DFT results

HgCd₂Mg₂Te₅ [R3m, no. 160], 1.5 GPa
functional: PET-MAD-S 1.6 (machine-learned potential)
remark: without LO-TO splitting
highest optical phonon frequency at Γ: 293 cm⁻¹